Simulation summary

formula; space group; case; theory; work function [eV]; observed
hcp Hf (101̄2); P6₃/mmc; -; r2SCAN; 3.6; Hf (P63/mmc): work function = 3.6 eV (Richardson value, thermionic emission)
Zr₂NbC₃ (203); Pnma; -; r2SCAN; 3.5; -
Ni₅Al₆ (112̄0); P3̄m1; non-spin-polarized; r2SCAN; 4.8; -
Y₂ScRu (010); Pnma; -; r2SCAN; 2.7; -
BaMg₂Au₃ (101̄0); P6/mmm; -; r2SCAN; 2.6; -
Cu2SnTe3; Imm2; (010) surface; r²SCAN+rVV10; 4.5; -
cubic Laves phase HoRh₂ (211); -; -; r2SCAN; 3.9; -
Zr₄ZnSi (332); P4/mcc; -; r2SCAN; 3.9; -
Ca₂Al₃Sn (022̄1); R3̄m; -; r2SCAN; 3.5; -
Y₂Ge (101̄0); P6̄2m; -; r2SCAN; 3.0; -
Sc₂SbS (210); Pnma; -; r²SCAN+rVV10; 3.6; -
La₂Te (0001); R3̄m; -; r²SCAN+rVV10; 3.1; -
α-Zr (202̄1); P6₃/mmc; -; r2SCAN; 3.7; Zr (P63/mmc): work function = 4.05 eV (thermionic)
Nb6InAl; Pm-3; (221) surface; r2SCAN; 3.9; -
MgNiIn (011); Fddd; non-spin-polarized; PBEsol; 3.9; -
GdNiGa₂ (170); Cmcm; -; r2SCAN; 3.2; -